Computed values

TASK predicts that Cu3ScSe3 in R-3 has a calculated excess of the least direct gap over the band gap in TASK of 0.11 eV.